{"formula": "Ni_Cu at the Al-terminated θ-CuAl2(001)/O-terminated α-quartz SiO2(0001) coincidence interface", "case": "A = 1.08 nm² per solute, coincidence lattice of 3:5 surface meshes, azimuthal rotation 15°, SiO2 strained by 3.5% and -0.4%", "xc": "DFT-r2SCAN", "remark": "this method missed its lab check; an idealized interface, with no sites tried inside the SiO2; the partner has distorted; the conductor would break within itself first; the fracture surfaces are metastable; the bare oxygen-rich face may have a lower form", "effect of solute on work of separation, per solute atom, Rice-Wang (positive = cohesion-enhancing, negative = embrittling), CuAl2-side fracture surface carrying the solute [eV]": 0.16, "ΔW_sep/A, solute on the CuAl2 fracture surface [J m⁻²]": 0.02}
{"formula": "F at the coincidence interface between Ru(0001) and bilayer graphene", "case": "interfacial area of 0.82 nm² per solute, 13:16 surface-cell matching, rotated 13.9°, strains of -1% and -1% applied to the graphene", "xc": "RPBE+D4", "remark": "the same calculation in r2SCAN missed its lab check; an idealized interface, with no sites tried inside the graphene; its dispersion energy is unsure; its electronic state is unsure", "Rice-Wang strengthening potency per solute atom for solute remaining on graphene after fracture (negative for an embrittler) [eV]": 0.26}
{"formula": "Co substitution for Si at the (101) TB in MnP-type NiSi", "case": "1 solute atom per 1.01 nm²", "xc": "DFT-PBEsol", "remark": "not checked against measurements; the fracture surfaces are metastable", "change in ideal work of separation per segregant atom, Rice-Wang thermodynamic model, segregant remaining at its as-fractured site (negative if embrittling) [eV]": -0.41}
{"formula": "Mn-for-Al substitution at the Σ11 (113) symmetric [1-10] tilt GB in Al3Sc (L1_2)", "case": "1 solute atom per 1.11 nm²", "xc": "DFT-PBEsol", "remark": "not checked against measurements", "change in ideal work of separation per segregant atom, Rice-Wang thermodynamic model, segregant remaining at its as-fractured site (negative if embrittling) [eV]": 0.88}
{"formula": "interfacial Fe in the Mo(110)/Ti-TiN(111) coincidence interface (Ti-terminated TiN)", "case": "A = 0.98 nm² per solute, coincidence lattice of 14:13 surface meshes, azimuthal rotation 0.8°, TiN strained by 0.2% and -2.7%", "xc": "DFT-r2SCAN", "remark": "this method missed its lab check; an idealized interface, with no sites tried inside the TiN", "effect of solute on work of separation, per solute atom, Rice-Wang (positive = cohesion-enhancing, negative = embrittling), Mo-side fracture surface carrying the solute [eV]": -0.29, "solute-induced change in work of separation, with the solute on the Mo side after fracture [J m⁻²]": -0.05}
{"formula": "Al in place of Si at the coincident-lattice interface between the Si-terminated (111) face of CoSi2 and the (110) face of bcc Ta", "case": "A = 1.22 nm² per solute, coincidence lattice of 5:8 surface meshes, azimuthal rotation 24.7°, Ta strained by 0.5% and -1.5%", "xc": "DFT-PBEsol", "remark": "the same calculation in r2SCAN missed its lab check; an idealized interface, with no sites tried inside the Ta; the conductor would break within itself first", "effect of solute on work of separation, per solute atom, Rice-Wang (positive = cohesion-enhancing, negative = embrittling), CoSi2-side fracture surface carrying the solute [eV]": 0.29}
{"formula": "W on the Co site at the CSL interface between Si-terminated CoSi2(111) and β-Si3N4(0001)", "case": "A = 0.49 nm² per solute, coincidence lattice of 4:1 surface meshes, azimuthal rotation 0°, Si3N4 strained by -1.2% and -1.2%", "xc": "DFT-r2SCAN", "remark": "this method missed its lab check; an idealized interface, with no sites tried inside the Si3N4; depends on the coverage, as the cell is narrow; the fracture surfaces are metastable", "effect of solute on work of separation, per solute atom, Rice-Wang (positive = cohesion-enhancing, negative = embrittling), CoSi2-side fracture surface carrying the solute [eV]": 0.26, "ΔW_sep/A, solute on the CoSi2 fracture surface [J m⁻²]": 0.09}
{"formula": "interfacial F in the Ru(0001)/N-TiN(111) coincidence interface (N-terminated TiN)", "case": "A = 1.01 nm² per solute, coincidence lattice of 16:13 surface meshes, azimuthal rotation 13.9°, TiN strained by 0.3% and 0.3%", "xc": "DFT-r2SCAN", "remark": "this method missed its lab check; an idealized interface, with no sites tried inside the TiN", "effect of solute on work of separation, per solute atom, Rice-Wang (positive = cohesion-enhancing, negative = embrittling), Ru-side fracture surface carrying the solute [eV]": -2.65, "solute-induced change in work of separation, with the solute on the Ru side after fracture [J m⁻²]": -0.42}
{"formula": "V at the Σ5 (210)[001] symmetric tilt grain boundary in fcc Cu", "case": "one solute atom per 0.86 nm²", "xc": "DFT-r2SCAN", "remark": "only its sign was checked against measurements", "change in ideal work of separation per segregant atom, Rice-Wang thermodynamic model, segregant remaining at its as-fractured site (negative if embrittling) [eV]": 0.38, "segregation-induced change in ideal work of fracture per unit area, solute staying at its as-cleaved site [J m⁻²]": 0.07}
{"formula": "Co substituting for Mo at the coincidence interface of tetragonal MoSi2(110) with β-Si3N4(0001)", "case": "one solute atom per 0.53 nm², matched at 3:1 surface cells, rotated by 29.9°, Si3N4 strained by 3.1% and 2.8%", "xc": "DFT-PBEsol", "remark": "the same calculation in r2SCAN missed its lab check; an idealized interface, with no sites tried inside the Si3N4; the fracture surfaces are metastable; includes a transfer of charge that parted faces wouldn't have", "effect of solute on work of separation, per solute atom, Rice-Wang (positive = cohesion-enhancing, negative = embrittling), Si3N4-side fracture surface carrying the solute [eV]": 3.84}
{"formula": "beryllium at the coincidence-lattice interface of copper (111) with the nitrogen-terminated (111) face of TiN", "case": "A = 0.66 nm² per solute, coincidence lattice of 4:3 surface meshes, azimuthal rotation 30°, TiN strained by -2.4% and -2.4%", "xc": "DFT-r2SCAN", "remark": "this method missed its lab check; an idealized interface, with no sites tried inside the TiN", "effect of solute on work of separation, per solute atom, Rice-Wang (positive = cohesion-enhancing, negative = embrittling), Cu-side fracture surface carrying the solute [eV]": 0.92, "solute-induced change in work of separation, with the solute on the Cu side after fracture [J m⁻²]": 0.22}
{"formula": "Na at the Σ5 (210)/[001] symmetric tilt GB in body-centred cubic Mo", "case": "1 solute atom per 0.89 nm²", "xc": "DFT-r2SCAN", "remark": "only its sign was checked against measurements", "Rice-Wang change in work of separation per solute atom, solute at its most stable site on either fracture surface (negative if embrittling) [eV]": -3.39, "areal change in separation energy caused by the solute, for the most favorable site on either fracture surface [J m⁻²]": -0.61}
{"formula": "Mn in place of Si at the Σ3 (112)[1-10] symmetric tilt boundary of CaF2-structure CoSi2", "case": "1 solute atom per 1.04 nm²", "xc": "RPBE", "remark": "not checked against measurements; the fracture surfaces are metastable", "Rice-Wang change in work of separation per solute atom, solute at its most stable site on either fracture surface (negative if embrittling) [eV]": -0.65}
{"formula": "Sn at the coincidence interface of Ir(111) with O-terminated α-quartz SiO2(0001)", "case": "one solute atom per 0.83 nm², matched at 13:4 surface cells, rotated by 13.9°, SiO2 strained by -0.4% and -0.4%", "xc": "DFT-PBEsol", "remark": "the same calculation in r2SCAN missed its lab check; an idealized interface, with no sites tried inside the SiO2; the partner has distorted; the fracture surfaces are metastable; the bare oxygen-rich face may have a lower form", "effect of solute on work of separation, per solute atom, Rice-Wang (positive = cohesion-enhancing, negative = embrittling), Ir-side fracture surface carrying the solute [eV]": -0.30}
{"formula": "Sb_Si at the NiSi2(111) (Si-terminated)/TaN(0001) (WC-type, Ta-terminated) coincidence interface", "case": "A = 0.88 nm² per solute, coincidence lattice of 7:12 surface meshes, azimuthal rotation 10.9°, TaN strained by -1% and -1%", "xc": "DFT-r2SCAN", "remark": "this method missed its lab check; an idealized interface, with no sites tried inside the TaN; the host has moments that may be an artifact; the conductor would break within itself first", "effect of solute on work of separation, per solute atom, Rice-Wang (positive = cohesion-enhancing, negative = embrittling), TaN-side fracture surface carrying the solute [eV]": -2.49, "ΔW_sep/A, solute on the TaN fracture surface [J m⁻²]": -0.45}
{"formula": "interfacial Ru in the Ir(111)/N-TaN(0001) coincidence interface (N-terminated TaN, WC structure type)", "case": "A = 1.02 nm² per solute, coincidence lattice of 16:13 surface meshes, azimuthal rotation 13.9°, TaN strained by 2.7% and 2.7%", "xc": "RPBE", "remark": "the same calculation in r2SCAN missed its lab check; an idealized interface, with no sites tried inside the TaN; the fracture surfaces are metastable", "effect of solute on work of separation, per solute atom, Rice-Wang (positive = cohesion-enhancing, negative = embrittling), TaN-side fracture surface carrying the solute [eV]": 1.22}
{"formula": "S at the (11-22)[1-100] symmetric tilt grain boundary in hcp Ru", "case": "one solute atom per 0.95 nm²", "xc": "DFT-r2SCAN", "remark": "only its sign was checked against measurements; the host has moments that may be an artifact", "Rice-Wang change in work of separation per solute atom, solute at its most stable site on either fracture surface (negative if embrittling) [eV]": -4.07, "areal change in separation energy caused by the solute, for the most favorable site on either fracture surface [J m⁻²]": -0.69}
{"formula": "Mn_Al substitution at the CSL Σ7 (321)[-111] symmetric tilt boundary in NiAl (CsCl structure)", "case": "1 solute atom per 0.92 nm²", "xc": "DFT-r2SCAN", "remark": "not checked against measurements", "Rice-Wang change in work of separation per solute atom, solute at its most stable site on either fracture surface (negative if embrittling) [eV]": 0.18, "areal change in separation energy caused by the solute, for the most favorable site on either fracture surface [J m⁻²]": 0.03, "FS segregation energy of the solute from a substitutional site in bulk NiAl, minimum-energy site on either fracture surface (negative = bound) [eV]": -0.05}
{"formula": "substitutional Co on W sites at the WSi2(110)/TiN(111) interface (tetragonal WSi2, Ti-terminated TiN)", "case": "A = 0.71 nm² per solute, coincidence lattice of 4:9 surface meshes, azimuthal rotation 0.2°, TiN strained by 1.2% and 0.4%", "xc": "DFT-PBEsol", "remark": "the same calculation in r2SCAN missed its lab check; an idealized interface, with no sites tried inside the TiN; the conductor would break within itself first", "effect of solute on work of separation, per solute atom, Rice-Wang (positive = cohesion-enhancing, negative = embrittling), TiN-side fracture surface carrying the solute [eV]": 2.57}
{"formula": "Cr segregated to the coincidence interface between Mo(110) and Si-terminated 3C-SiC(111)", "case": "A = 0.84 nm² per solute, coincidence lattice of 6:5 surface meshes, azimuthal rotation 19.5°, SiC strained by 2.3% and 0.2%", "xc": "DFT-r2SCAN", "remark": "this method missed its lab check; an idealized interface, with no sites tried inside the SiC", "effect of solute on work of separation, per solute atom, Rice-Wang (positive = cohesion-enhancing, negative = embrittling), Mo-side fracture surface carrying the solute [eV]": -0.17, "solute-induced change in work of separation, with the solute on the Mo side after fracture [J m⁻²]": -0.03}
{"formula": "Nb at the Σ11 (113)[1-10] symmetric tilt grain boundary of fcc Ir", "case": "1 solute atom per 0.86 nm²", "xc": "RPBE", "remark": "only its sign in r2SCAN was checked against measurements", "change in ideal work of separation per segregant atom, Rice-Wang thermodynamic model, segregant remaining at its as-fractured site (negative if embrittling) [eV]": 0.51}
{"formula": "Ti substituting for Si at the coincidence interface of Si-terminated CoSi2(111) with N-terminated WC-type TaN(0001)", "case": "one solute atom per 0.86 nm², matched at 7:12 surface cells, rotated by 10.9°, TaN strained by -2.2% and -2.2%", "xc": "DFT-PBEsol", "remark": "the same calculation in r2SCAN missed its lab check; an idealized interface, with no sites tried inside the TaN; a lower structure may exist; the clean interface may be only metastable; the conductor would break within itself first; the fracture surfaces are metastable", "effect of solute on work of separation, per solute atom, Rice-Wang (positive = cohesion-enhancing, negative = embrittling), TaN-side fracture surface carrying the solute [eV]": -0.58}
{"formula": "Zn substituting for Rh at the Σ3 (111)[1-10] symmetric tilt grain boundary in CsCl-type RhAl", "case": "one solute atom per 0.61 nm²", "xc": "DFT-PBEsol", "remark": "not checked against measurements; the fracture surfaces are metastable", "Rice-Wang change in work of separation per solute atom, solute at its most stable site on either fracture surface (negative if embrittling) [eV]": -1.23}
{"formula": "interstitial C at the Al-terminated θ-CuAl2(001)/N-terminated WC-type TaN(0001) coincidence interface", "case": "A = 1.08 nm² per solute, coincidence lattice of 3:15 surface meshes, azimuthal rotation 15°, TaN strained by 0.1% and -3.7%", "xc": "DFT-PBEsol", "remark": "the same calculation in r2SCAN missed its lab check; an idealized interface, with no sites tried inside the TaN; the fracture surfaces are metastable; the conductor would break within itself first", "effect of solute on work of separation, per solute atom, Rice-Wang (positive = cohesion-enhancing, negative = embrittling), TaN-side fracture surface carrying the solute [eV]": -0.19}